Computed values

## rearranged configuration of a-InGaZnO<sub>4</sub> with surface OH after HCl adsorption at 0.9 molecules/nm², reaction HCl(g) → HCl(surface, split or whole), 1.16 nm² cell
HSE06//r²SCAN+rVV10 results
remark: not checked against measurements; a rebuilt layer, which a real surface needn't reach; one patch of a glass that a learned potential made
mean reaction energy between zero coverage and this coverage: -1.75 eV

## F-terminated α-cristobalite SiO<sub>2</sub>(101) (4.9 F nm⁻²), etch step (*O)3SiF + H2O(g) → (*O)2SiF(OH) + *OH (H2O breaking the Si-O back bond), 1.63 nm² cell
transition-state theory on HSE06-D3(BJ)//r²SCAN+rVV10 results
remark: r2SCAN+rVV10 missed its lab check on barriers
log base 10 of the number of barrier crossings per second per open site from the gas at 25 °C and 1 Torr: -14.9
log base 10 of the number of barrier crossings per second per open site from the gas at 250 °C and 1 Torr: -7.6
log base 10 of the number of barrier crossings per second per open site from the gas at 600 °C and 1 Torr: -3.5
common logarithm of the rate coefficient in s⁻¹ for crossing the barrier from the adsorbed state at 25 °C: -9.1
common logarithm of the rate coefficient in s⁻¹ for crossing the barrier from the adsorbed state at 250 °C: -0.4

## clean (110) surface of molybdenum, C atom (in C5H13O2Si; bonded to 2 H, C and Si) of reacted Si(nPr)(OMe)3 (split into C5H13O2Si (on Mo) and CH3O (on Mo)), coverage 0.65 per nm²
r²SCAN ΔSCF on r²SCAN+rVV10 geometries results
remark: its lab check passed, but had no case like this; other products may be lower
E<sub>B</sub>(C 1s) (E<sub>F</sub> = 0, calibrated to one experimental line): 284.08 eV

## Σ29 (423)[11-2] symmetric tilt grain boundary in diamond-cubic Si
hybrid DFT (HSE06) results
remark: from thin grains and few k-points, so it can be tenths of an eV off
computed band gap: 1.45 eV
highest occupied state energy referenced to the bulk valence-band maximum: -0.09 eV
lowest unoccupied level relative to the bulk CBM: 0.23 eV

## iPrOH adsorbed on bare Cu(111), coverage 1.14 per nm², intact
rev-vdW-DF2 results
shortest bond length between an O atom of the adsorbate and an Cu atom of the surface: 2.24 Å

## O vacancy holding one H in amorphous In-Zn oxide (In:Zn = 1:1)
HISS results
remark: a learned potential made the glass; not checked against measurements; in r2SCAN it would probably ionise first at some sites
SD over sites of the lowest one-hop barrier from H on a metal to a hydroxyl, charge state +1: 0.35 eV

## clean m-HfO<sub>2</sub>(-111), F atom (bonded to Hf of the surface; accepting an H bond from O) of reacted HF (split into F (on Hf) and H (on O)), coverage 0.76 per nm²
HSE06 ΔSCF on r²SCAN+rVV10 geometries results
remark: not checked against measurements; other products may be lower
chemical shift ΔE<sub>b</sub> of the fluorine 1s binding energy relative to fluorine bonded to hydrogen in HF vapour: -5.22 eV

## β-Si3N4(0001) with 6.0 NH2 and 6.0 NH per nm², I atom (in HfI3; bonded to Hf; accepting an H bond from N; one of 3 alike) of the adsorbed product of the step N-H* + HfI4 → N-HfI3* + HI, coverage 0.67 per nm²
PBEsol ΔSCF on r²SCAN+rVV10 geometries results
remark: not checked against measurements; the product may have lower forms
chemical shift ΔE<sub>b</sub> of the iodine 3d5/2 binding energy relative to iodine bonded to hafnium in HfI<sub>4</sub> vapour: -3.82 eV

## gas-phase dissociative ionization e⁻ + BH2(NEt2) → BH2⁺ + NEt2 + 2 e⁻
ωB97M-V//ωB97X-D3(BJ) results
remark: not checked against measurements
thermochemical threshold at 0 K: 13.79 eV

## bare RuAl(110), Cl atom (bonded to Al and 2 Ru of the surface) of reacted BCl3 (split into BCl2 (on Ru) and Cl (on Al and Ru)), coverage 1.00 per nm²
r²SCAN ΔSCF on r²SCAN+rVV10 geometries results
remark: not checked against measurements; other products may be lower
Cl 2p3/2 XPS chemical shift referenced to Cl bonded to B in the free BCl<sub>3</sub> molecule after addition of the adsorbate-free surface's work function: -3.27 eV
initial-state contribution to the Cl 2p3/2 core-level shift relative to Cl bonded to B in gas-phase BCl<sub>3</sub>, with the work function of the adsorbate-free surface added: 0.20 eV
final-state contribution to the Cl 2p3/2 core-level shift relative to Cl bonded to B in gas-phase BCl<sub>3</sub>, with the work function of the adsorbate-free surface added: -3.47 eV

## TiN [Fm-3m], free-standing 0.59 nm diameter [100] nanowire, 12 atoms per repeat, as Ti6N6
DFT (r2SCAN) results
fractional coordination loss 1 − ⟨Z⟩/Z<sub>bulk</sub> of the ideal cut (neighbors within 2.54 Å): 28 %
fraction of undercoordinated atoms in the ideal bulk-cut structure: 100 %

## bare ruthenium(0001), (tert-butyl)(dimethylamino)dimethylsilane adsorbed, 1.01 nm² cell
transition-state theory on r²SCAN+rVV10 results
Arrhenius E<sub>des</sub> for intact molecular desorption at 250 °C: 1.33 eV
log10(ν<sub>des</sub> / s⁻¹) for desorption of the intact molecule at 250 °C: 19.8
common logarithm of k<sub>des</sub> in s⁻¹ for the molecularly adsorbed species leaving intact at 150 °C: 3.9
common logarithm of k<sub>des</sub> in s⁻¹ for the molecularly adsorbed species leaving intact at 250 °C: 7.0
common logarithm of k<sub>des</sub> in s⁻¹ for the molecularly adsorbed species leaving intact at 350 °C: 9.0
common logarithm of k<sub>des</sub> in s⁻¹ for the molecularly adsorbed species leaving intact at 450 °C: 10.5